Crystal	Method	Result
Σ17(410) copper grain boundary	r2SCAN	EGB 0.98 J m⁻²; excess volume Vex 0.291 angstrom; resistance-area product 0.126 fΩ m²
atomic oxygen on the Mo monolayer supported on Re(0001)	BEEF-vdW (VASP, spin orbit: False)	adsorption energy E_ads of O at 1/4 monolayer -3.88 eV; perpendicular stretch frequency ν⊥ of O adatoms at 1/4 ML 490 cm-1
Σ17(334) GB of Mo with C inserted in cavity 1	PET-MAD (a learned potential, grain ang: 18, relaxed ang: 12)	segregation energy per defect -1.51 eV; excess volume Vex 0.273 angstrom
boron incorporated in the film on the silicon site surrounded by 4 titanium and 4 silicon atoms (site 2) in sample 3 of silicon contacted with amorphous Ti0.50Si0.50	HSE06 with spin–orbit coupling	segregation energy with respect to a bulk site -0.49 eV; ΔΦBn 0.03 eV
O* on Pd_ML/Au(111) after O2 exposure (30 L, T = 200 K)	r2SCAN (VASP)	chemisorption energy of the last oxygen atoms added -1.45 eV; adsorption energy averaged over all adsorbed O atoms -1.45 eV
C-substituted (31-40) grain boundary of Ru (large-volume site)	r2SCAN	excess volume Vex 0.672 angstrom; resistance-area product 1.024 fΩ m²
S-substituted (21-30) grain boundary of Ru (large-volume site)	r2SCAN (CP2K, on a learned potential's structure, mesh ang: 28, transmission mesh ang: 130)	resistance-area product 0.961 fΩ m²
O migration along the Si⁴⁺–O–Si⁴⁺ bridge in a-SiO2 (model C, across 14, Si–O–Si bond angle 127°)	HSE06	formation energy with respect to the atom in crystalline silicon 4.69 eV; final-state energy relative to the initial state of the hop 0.000 eV; activation energy for migration 1.18 eV
Ge migration along the Si⁰-Si³⁺-O path at the Si(110)/SiO2 interface (model D, entry 12, Si-Si bond length 2.36 Å, Si-O-Si bond angle 127°)	r2SCAN (VASP, relaxed, arrangements: 3)	final-state energy relative to the initial state of the hop 3.84 eV
Mo Σ7(123) GB with a monovacancy at the expanded site (2× supercell)	LDA (CP2K, on a learned potential's structure, transmission mesh ang: 130)	resistance-area product 0.83 fΩ m²
SiO leaving H3Si-OSiF	MP2 (Psi4, basis: cc-pwCVTZ, core: correlated)	energy barrier 1.799 eV
oxygen adsorbed on Ta(110) strained by -2%	HSE06 (our DFT code, free layers: 2, k points: 16, layers: 4)	adsorption energy E_ads of O at 1/4 monolayer -4.99 eV; change in work function at a coverage of 1/4 monolayer -0.51 eV
O2/Nb(110) system without coadsorbates	BEEF-vdW (VASP, free layers: 2, k points: 12, layers: 4)	E_act (O2 diss.) 0.00 eV; reaction energy for dissociative O2 adsorption -9.25 eV; work function Φ before O2 reaches the surface 4.69 eV
phosphorus incorporated in the film on the silicon site surrounded by 6 titanium and 1 silicon atoms (site 13) in sample 8 of silicon contacted with amorphous Ti0.50Si0.50	r2SCAN	dopant-induced volume change -0.567 Å^3; residual energy (dopant removed) 0.00025 eV; absolute residual ΔV after dopant removal 0.034 Å^3
C for Ge in plane 2 (site 2, with 2 Ge and 2 Si as neighbours) at a contact of amorphous Ti0.62(Si,Ge)0.38 on Si0.5Ge0.5, sample 1	HSE06 with spin–orbit coupling	segregation energy with respect to a bulk site 0.08 eV; ΔΦBn -0.106 eV
Mo Σ11(332) grain boundary substitutionally co-doped with O (loose site) and S (tight site)	r2SCAN (our DFT code, on a learned potential's structure, mesh ang: 32)	segregation energy per defect -1.65 eV